First-principles data

Compound, Space group, Case, Method, Remark, p-projected spin magnetization within the atom's PAW sphere [electrons]
α-GaN, -, "Li-Mg pair (Li_Ga–Mg_Ga), charge -1, spin 1, about Cs symmetry, nucleus: N with 2 Ga at 1.92 Å, 1 Mg at 2.04 Å and 1 Li at 2.19 Å, with the most spin", HSE06, -, 0.527
monoclinic HfO2, P21/c, "C on O's site next to Sn on Hf's site, charge -1, spin 1/2, on the O site with 4 Hf at a mean 2.20 Å, about C1 symmetry, nucleus: O with 3 Hf at 2.08 to 2.26 Å and 1 Sn at 2.34 Å, 2.71 Å from the atom with the most spin", HSE06, this charge is never the stable one, 0.018
α-quartz GeO2, P3121, "N on O's site next to Y on Ge's site, charge 0, spin 1, about C1 symmetry, nucleus: O with 2 Ge at 1.75 Å, 3.17 Å from the atom with the most spin", HSE06, -, 0.006
monoclinic O2Zr, "P2_1/c, #14", "Zr-site Tc, charge +1, spin 1, about C1 symmetry, nucleus: O with 1 Tc at 1.97 Å and 2 Zr at 2.13 to 2.17 Å, 1.97 Å from the atom with the most spin", HSE06, -, 0.071
β-Ga2O3, "C2/m, #12", "Al-Zn pair (Al_Ga–Zn_Ga), charge +1, spin 1, on the Ga site with 4 O at a mean 1.84 Å and the Ga site with 6 O at a mean 2.00 Å, about C1 symmetry, nucleus: O with 3 Ga at 1.86 to 2.01 Å, 2.41 Å from the atom with the most spin", HSE06, -, 0.187
theta-Al2O3, -, "Mg-vacancy pair (Mg_Al–V_Al), charge -1, spin 3/2, on the Al site with 4 O at a mean 1.77 Å and the Al site with 6 O at a mean 1.93 Å, about Cs symmetry, nucleus: O with 3 Al at 1.89 to 1.91 Å and 1 O at 2.17 Å, 5.57 Å from the atom with the most spin", HSE06, the ground state is unsure, 0.459
A-La2O3, -, "La-site Mn, charge +2, spin 1, about C3v symmetry, nucleus: O with 1 Mn at 1.68 Å and 3 La at 2.72 to 2.85 Å, 1.68 Å from the atom with the most spin, mean of 3 alike", HSE06, -, 0.017
wurtzite AlN, "P6_3mc, #186", "Li-Sc pair (Li_Al–Sc_Al), charge -1, spin 1/2, about Cs symmetry, nucleus: N with 4 Al at 1.89 to 1.91 Å, 2.89 Å from the atom with the most spin, mean of 2 alike", HSE06, -, 0.030